Simulation summary

gas-phase dissociative ionization e⁻ + ZrCp → Zr + Cp⁺ + 2 e⁻ / B2GP-PLYP-D3(BJ)//ωB97X-D3(BJ) (remark: not checked against measurements; a ground state's spin is unsure; an atom's spin-orbit lowering may be too small) / thermodynamic energy threshold E_thr at 0 K 12.28 eV
β-Si3N4(0001) with NH2 and NH coverages of 6.0 and 6.0 nm⁻², band of the Si-N stretch of NH bonded to Hf and Si (mixed with the motion of the slab's own bonds; one mode per cell) at the reacting site after the step N-H* + HfCp(NMe2)3 → N-Hf(C5H5)(NMe2)2* + HNMe2, 1.5 nm² per periodic cell / PBEsol (remark: not checked against measurements; the product may have lower forms) / out-of-plane IR intensity per cell 140 km/mol
nickel monoaluminide (NiAl) in Pm-3m, surface step with line direction [1-10] on the (110) plane, stepped (4 4 -1) surface, 11.4 Å terraces separated by unreconstructed monolayer-high steps, edge termination favored by PBEsol at the middle of the chemical potential range, least coordinated site Al with 7 neighbors, 0.5 Al atoms per period above the bulk-plus-terrace count / PBEsol (remark: the same calculation in r2SCAN+rVV10 missed its lab check) / E_step per period (μ halfway between the pure-element limits) 465 meV / E_step per unit length (μ midway between the pure-element limits) 115.0 meV/Å / step formation energy per period in the Ni-rich limit (μ_Ni of pure Ni) 805 meV / step formation energy per period in the Al-rich limit (μ_Al of pure Al) 126 meV
surface reaction CHC(a) → C2(a) + H(a) over Al3Sc(111) / non-spin-polarized r2SCAN+rVV10//rev-vdW-DF2 in VASP (remark: the same calculation in rev-vdW-DF2 missed its lab check; these minima needn't be the lowest) / ΔE‡_fwd relative to the local minimum adjoining the TS on the reactant side 0.790 eV / intrinsic reverse barrier from the local minimum adjoining the transition state on the product side 1.035 eV
amorphous In-Ga-Zn oxide (In:Ga:Zn = 2:1:3), O atom (neighbours Zn at 1.95 Å (which has 3 O), Zn at 1.96 Å (4 O), In at 2.18 Å (4 O); 2.54 Å from the defect) at an O vacancy (charge +1; the missing O was bonded to 1 In and 2 Zn; nearest metals Zn at 1.5 Å, In at 2.0 Å, Zn at 2.6 Å, Zn at 3.3 Å and Zn at 3.4 Å) / r²SCAN (remark: not checked against measurements; a learned potential made the glass; it may ionize in a larger cell; this form is never the stable one in HSE06) / ¹⁷O isotropic hfcc -114 MHz / principal ¹⁷O hyperfine coupling constant of smallest magnitude -94.0 MHz / ¹⁷O hyperfine tensor eigenvalue of second-largest magnitude -94.0 MHz / largest-magnitude principal value of the ¹⁷O hyperfine tensor -154 MHz
gas-phase dissociation SiPhCl2⁻ → SiCl2⁻ + Ph / ωB97M-V//ωB97X-D3(BJ) (remark: not checked against measurements) / energy change on dissociation at 0 K 3.72 eV
adsorbed NO layer on the Si-terminated (210) surface of HfSi (lattice constants b < c < a), slab cell with a surface area of 1.07 nm² / rev-vdW-DF2 (remark: not checked against measurements; the surface itself rearranges; at best metastable in rev-vdW-DF2) / average adsorption energy per adsorbate at a coverage of 9.4 nm⁻² (negative if bound) -2.46 eV / average adsorption energy per adsorbate at a coverage of 10.3 nm⁻² (negative if bound) -2.35 eV
tetragonal ZrO2:Si (P42/nmc, Si at 6.25% of cations), Zr30Si2O64 SQS supercell, one configuration, matched to the polar phase's (001) plane at +1% biaxial strain, own lowest-energy orientation / HSE06 on r2SCAN+rVV10 geometries (remark: the same calculation in r2SCAN+rVV10 missed its lab check; the tetragonal cell is distorted, and is tetragonal only on average) / energy difference with respect to the film in the monoclinic phase 30.8 meV per formula unit